First-principles data

amorphous Ni<sub>50</sub>Ta<sub>50</sub> with one added Ag atom, inserted into the largest voids, then relaxed, average over sites by DFT-r2SCAN (remark: not checked against measurements; a learned potential made the glass) → solution energy (against bulk Ag) 1.64 eV, solution energy at the easiest hop's saddle (against bulk Ag) 3.50 eV
WC (#187), V_C–He complex, He adjacent to 4 W and 1 C, E<sub>f</sub>(vacancy) included, reference states: He gas for the solute, pure C for the removed atom by PBEsol on rescaled r²SCAN geometries (remark: not checked against measurements) → solution energy (without zero-point energy) 6.34 eV, solution energy (with zero-point energy from r2SCAN) 6.43 eV
amorphous AlN with one added Co atom, +2 charge state, Fermi level at the middle of the gap, averaged over supercells using the most stable site in each by HSE06 on r²SCAN geometries (remark: not checked against measurements; a learned potential made the glass) → solution energy (against a free Co atom) -1.84 eV
amorphous Na<sub>2</sub>Si<sub>2</sub>O<sub>5</sub> with one added Rh atom, q = 0, average of the lowest-energy sites of the cells by DFT-r2SCAN (remark: not checked against measurements; a learned potential made the glass) → solution energy (against bulk Rh) 3.13 eV, solution energy (against a free Rh atom) -2.28 eV
Mo<sub>3</sub>Si (#223), In<sub>Mo</sub> center by DFT-r2SCAN (remark: not checked against measurements) → solution energy (against bulk In and bulk Mo) 3.27 eV
an extra Bi atom in amorphous Ta4N, relaxed from the largest voids, mean over sites by PBEsol on r²SCAN geometries (remark: not checked against measurements; a learned potential made the glass) → solution energy (against bulk Bi) 1.03 eV
amorphous Hf2Si2O5N2, one H2 molecule, at one cell's lowest site, centred 2.18 Å from the nearest atom of the undisturbed glass, closest contact H to Hf 2.20 Å by r²SCAN+rVV10 (remark: not checked against measurements; a learned potential made the glass) → solution energy (from the free gas, negative if bound) -0.12 eV, zero-point correction to the solution energy 0.16 eV
Pd<sub>2</sub>Si (#189), Al<sub>Si</sub> center, lowest-energy inequivalent site, rich limits bounded by the elemental phases or spontaneous vacancy formation, competing compounds not considered by DFT-r2SCAN (remark: not checked against measurements) → solution energy (Pd-rich, Al from bulk Al) -2.54 eV, solution energy (Si-rich, Al from bulk Al) -0.47 eV
amorphous MgSiO<sub>3</sub> with one added Mo atom, q = 0, average of the lowest-energy sites of the cells by r²SCAN+rVV10 on r²SCAN geometries (remark: not checked against measurements; a learned potential made the glass) → solution energy (against bulk Mo) 3.96 eV, solution energy (against a free Mo atom) -2.03 eV
Al<sub>3</sub>Sc (#221), Re<sub>Al</sub> center by DFT-r2SCAN (remark: not checked against measurements) → solution energy (against bulk Re and bulk Al) 0.46 eV
RuSi (Pm-3m), Os on Si's site, rich limits set by the pure elements or spontaneous vacancies, ignoring other compounds by RPBE on r²SCAN geometries (remark: not checked against measurements; may not be converged with the cell's size) → solution energy (Ru-rich, Os from bulk Os) 3.39 eV, solution energy (Si-rich, Os from bulk Os) 3.86 eV
ZrC (#225), V_Zr–F complex, F at Zr vacancy, 5 Zr and 2 C neighbours, host C displaced off lattice sites, vacancy formation included, F<sub>2</sub> gas and elemental Zr references by RPBE on rescaled r²SCAN geometries (remark: not checked against measurements) → solution energy (without zero-point energy) 2.51 eV, solution energy (with zero-point energy from r2SCAN) 2.53 eV